{"formula": "O3S", "sg": "#14", "xc": "r²SCAN+D3(BJ)", "shortest distance from O to its first shell of neighbours [Å]": 1.407, "longest distance from O to its first shell of neighbours [Å]": 1.630}
{"formula": "B2 AlFe", "xc": "HSE06", "net magnetic moment [μB per atom]": 1.27}
{"formula": "Li2SiTe4Zn", "sg": "#121", "xc": "PET-OMAD-S (machine-learned potential)", "lowest optical phonon at the zone centre (negative if imaginary) [cm⁻¹]": 52.40}
{"formula": "FeO6Sr2Y", "sg": "#225", "xc": "HSE06", "remark": "not the ground state", "volume [Å³ per atom]": 12.9}
{"formula": "RbKNaF3", "sg": "Imm2", "xc": "PET-MAD-S 1.6 (machine-learned potential)", "volume [Å³ per atom]": 18.9}
{"formula": "Br2Cs4FH", "sg": "#10", "xc": "SevenNet-0 (machine-learned potential)", "bulk modulus [GPa]": 13}
{"formula": "B2GeSe4", "sg": "#97", "xc": "PBEsol", "formation energy [eV per atom]": -0.08}
{"formula": "Au4HfY", "sg": "#123", "xc": "rev-vdW-DF2", "volume [Å³ per atom]": 19.4}
{"formula": "Au2MgSn", "sg": "#123", "xc": "r²SCAN", "density [g/cm³]": 11.55, "mean distance to the nearest neighbour [Å]": 2.953, "lattice constant a [Å]": 4.479, "lattice constant c [Å]": 3.849, "mean distance from the Au site to its 12 nearest neighbours [Å]": 3.024}
{"formula": "half-Heusler TiPtSn", "sg": "F-43m", "xc": "GAM", "formation energy [eV per atom]": -0.38}
{"formula": "Al2Ga3P4Sb", "sg": "#160", "xc": "GFN1-xTB (tight binding)", "elastic constant C44 [GPa]": 27.65, "Poisson's ratio (Hill average)": 0.325, "Vickers hardness (empirical estimate) [GPa]": 3.989, "longitudinal speed of sound in a polycrystal [km/s]": 5.277, "transverse speed of sound in a polycrystal [km/s]": 2.688, "elastic Debye temperature [K]": 314.8}
{"formula": "Sn3As4", "sg": "P-43m", "xc": "r²SCAN", "volume [Å³ per atom]": 28.1}
{"formula": "Cd4S5Zn", "sg": "#160", "xc": "SevenNet-l3i5+D3(BJ) (machine-learned potential)", "formation energy [eV per atom]": -0.71}
{"formula": "SbSeI", "sg": "P3m1", "xc": "PET-OMAD-S+D3(BJ) (machine-learned potential)", "mean lattice thermal conductivity at 300 K [W/(m K)]": 2.420, "lattice thermal conductivity across the c axis at 300 K [W/(m K)]": 2.965, "lattice thermal conductivity along the c axis at 300 K [W/(m K)]": 1.330, "mean lattice thermal conductivity at 300 K with a single isotope of each element [W/(m K)]": 2.435}
{"formula": "AlLaPt", "sg": "#129", "xc": "HSE06", "density of states within about 0.2 eV of the Fermi level [states/eV per atom]": 0.515}
{"formula": "rock-salt CsF", "sg": "Fm-3m", "case": "+2.25% biaxial strain in the (001) plane, other dimensions held", "xc": "HSE06@PBE", "calculated band gap [eV]": 7.18, "experimental value": "unstrained CsF (Fm-3m): band gap = 9.8 eV (single crystal, direct)"}